Calculated properties

1. C1 Ge1 S1 Zn1 in I2₁2₁2₁, No. 24, I_S defect, 1 in 8: GGA-PBEsol energy of substitution 2.16 eV
2. O8 Sc1 Ta2 Y1 in P2, No. 3: GGA-PBEsol θD^el 384.6 K
3. fcc Ag(001) surface, 12.2 Å film: GGA-PBE density of states within about 0.2 eV of the Fermi energy 0.249 states/eV per atom
4. Al1 N1, thin (10-10)-oriented layer, about 14 Å thick: PBE0@PBE ionisation energy 6.96 eV
5. Co1 Fe1, thin (100)-oriented layer, about 8 Å thick, with Mn for the outermost Fe: LDA net spin moment 2.39 μ_B/atom
6. HfNb3Ti2C6 in C2/m, (100) surface, 13.3 Å film: GGA-PBEsol E_vac − EF 3.89 eV
7. SnGe in P63mc: GGA-PBEsol unit cell dimension a 4.311 Å, unit-cell parameter c 7.092 Å
8. Mo1 S4 Zr1 in P-6m2, No. 187: GFN1-xTB (tight binding) (remark: doubtful: it relaxed to a cell whose proportions differ from the given one's by over 8%) K0 53 GPa